{"formula": "O_i in a-In-Zn-O (In:Zn = 5:1)", "case": "at the position where it settles into a peroxide moiety at charge 0, one O threefold coordinated by In at 2.19, 2.20 and 2.64 Å, the other twofold at 2.13 and 2.29 Å", "xc": "DFT-r2SCAN", "remark": "a learned potential made the glass; not checked against measurements, and a related check on crystals missed; a single hole may be bound too weakly; one site in one model; includes a lasting rearrangement of the glass; a lower form of another sort isn't counted", "(0/-) defect level below the bottom of the conduction band [eV]": 0.16, "(0/-) defect level above the top of the valence band [eV]": 0.78}
{"formula": "HfZrO4", "sg": "Pc", "case": "F on O's site next to Sc on Hf's site, polar orthorhombic phase, Hf and Zr in alternate (001) planes, charge -1, spin 1/2, on the O site with 2 Hf and 1 Zr at a mean 2.11 Å, about C1 symmetry, nucleus: Zr with 6 O at 2.08 to 2.27 Å and 1 F at 2.34 Å, with the most spin", "xc": "PBEsol on HSE06 geometries", "net spin within the atom's Voronoi cell [electrons]": 0.338}
{"formula": "amorphous InGaZnO4 of low density (5.24 g/cm³)", "case": "In atom (neighbours O at 2.05, 2.06, 2.06 and 2.11 Å; nearest metal Zn at 3.15 Å; 3.94 Å from the defect) at an O vacancy with one H 2.5 Å away (charge 0; as H on metal; the missing O was bonded to 1 In, 1 Ga and 1 Zn; the metals nearest to the vacant site are In at 2.0 Å, Zn at 2.2 Å, In at 2.6 Å, Ga at 3.1 Å and Zn at 3.1 Å)", "xc": "DFT-r2SCAN", "remark": "a learned potential made the glass; this form is never the stable one in HSE06", "s-projected atomic spin population (PAW sphere) [electrons]": 0.001, "p component of the local spin magnetization in the PAW sphere [electrons]": 0.000, "d-projected spin population within the atomic PAW sphere [electrons]": 0.000}
{"formula": "F migration (inward) at NiSi2(111) (Si termination)", "case": "F overlayer of areal density 5.9 nm⁻² (3 atoms per cell), most weakly held atom penetrating from its optimal site no more than 2.58 Å beneath the surface to its optimal site 2.58 to 5.16 Å beneath it, remainder left adsorbed", "xc": "r²SCAN+rVV10 on rescaled rev-vdW-DF2 geometries", "remark": "not checked against measurements; a whole plane shifted sideways, so it may depend on the slab's size", "overall barrier height excluding zero-point energy [eV]": 1.16}